According to PBE+D3(BJ), SbNbF₈ (space group C2/m) has a DOS within ~0.2 eV of E_F of 0.256 states/eV per atom.
According to LDA (VWN), MoAsI (space group P6̄m2) has a DOS within ~0.2 eV of E_F of 0.934 states/eV per atom.
According to DFT-PBEsol, HfTiCo₃GeSi₃ (space group Pm) (strained +6.75% in shear between [010] and [001]) has a DOS within ~0.2 eV of E_F of 0.609 states/eV per atom, a strain-induced change in total energy of 13.67 meV/atom and a shear stress of 4.920 GPa.
At the WC level, TaW (space group Cmmm) shows a DOS within ~0.2 eV of E_F of 0.699 states/eV per atom and an average band velocity magnitude at E_F of 6.723 10⁵ m/s.
At the DFT (LDA) level, platinum (Pt) shows a DOS within ~0.2 eV of E_F of 1.729 states/eV per atom, an average band velocity magnitude at E_F of 4.473 10⁵ m/s, a Voigt–Reuss–Hill shear modulus of 68.91 GPa, an E_Hill of 192.3 GPa, a single-crystal elastic constant C11 of 380.3 GPa and a single-crystal elastic constant C12 of 271.0 GPa. In experiments on it, the shear modulus is 62.2 GPa, the Young's modulus is 165 GPa (fcc, 298 K, annealed), the C11 is 346.7 GPa (single crystal, 300 K) and the C12 is 251 GPa (fcc).
According to DFT-PBE, L12 Ni₃Pd (space group Pm3̄m) (spin-paired calculation) (remark: doubtful: the average over energy may be far from the value at the Fermi level itself, and can even change the other way) has a DOS within ~0.2 eV of E_F of 2.033 states/eV per atom.
At the DFT-PBE level, WCu (space group R-3m) (on the lattice of WNi) shows a DOS within ~0.2 eV of E_F of 0.617 states/eV per atom and an average band velocity magnitude at E_F of 5.656 10⁵ m/s.
At the DFT-PBE level, ZrTi₃Si₂Ge₂ (space group Pm) (ε_biax = -0.8% in the (010) plane) shows a DOS within ~0.2 eV of E_F of 0.435 states/eV per atom, a strain-induced change in total energy of 1.707 meV/atom and a direction-averaged in-plane stress σ_ip (positive for tension) of -2.062 GPa.